{"compound": "adsorbed NO on Mo(110) with preadsorbed CO at 10.7 per nm²", "system": "surface cell area 1.12 nm²", "method": "rev-vdW-DF2", "nearest surface Mo distance from adsorbate N [Å]": 2.00, "nearest surface Mo distance from adsorbate O [Å]": 2.06, "N-O bond length of the adsorbed species [Å]": 1.43}